* gaseous ReF6⁺, singlet, cation of: rhenium hexafluoride: ωB97X-D3(BJ) distance from central Re to ligand F 1.783 Å, minimum bond angle θ(F–Re–F) 90 °, θ_max(F–Re–F) 180 °
* gaseous ReF3, name: rhenium trifluoride: ωB97X-D3(BJ) distance from central Re to ligand F 1.823 Å, θ(F–Re–F) 120 °
* gaseous ReF: PBE0-D3(BJ) (remark: a ground state's spin is unsure) distance from the central Re to the ligand F atom 1.828 Å, IAO charge on the central Re 0.47 e, Bader charge of the central Re atom 0.62 e
* gaseous ReF2, name: rhenium difluoride: ωB97X-D3(BJ) distance from central Re to ligand F 1.925 Å, θ(F–Re–F) 180 °